Calculated properties

B diffusion along the Σ11 (113)[11̄0] symmetric tilt grain boundary in fcc Ir; RPBE (remark: the same calculation in r2SCAN missed its lab check); segregation energy referenced to the solute's lowest-energy site in bulk Ir (negative values favor segregation): -1.04 eV